r2SCAN-D4/SMD//B3LYP-D4 gives the aqueous cleavage of the Si-Si bond of Si(SiH3)F2-SiH3 (a cluster model of silicon) by HF2⁻ (3 further explicit waters, etchant at 1 mol/L, associative path) (remark: this method missed its lab check; in ωB97M-V/SMD it lies below a neighboring minimum, so is no barrier from that side) a Gibbs energy of the fourth transition state relative to the separated reactants (2 H transfers, 25 °C) of 10.7 kJ/mol.
ωB97M-V/SMD//B3LYP-D4 gives the reaction in water in which HO2⁻ retains its O–O bond while cleaving the Ta–O bond of a TaO(OH)2-OTaO(OH)2 cluster used to model Ta2O5 (3 further explicit waters, etchant at 1 mol/L, a path on which the metal first binds the new group) (remark: this method missed its lab check; no saddle was found, so a constrained structure stands in for it; in ωB97M-V/SMD it lies below a neighboring minimum, so is no barrier from that side; includes the metal's uptake of water; the metal may hold too few waters; forms with a further bridge, which can be much lower, were left out) a Gibbs energy of the fourth transition state relative to the separated reactants (Ta-O breaks, 25 °C) of -91.4 kJ/mol.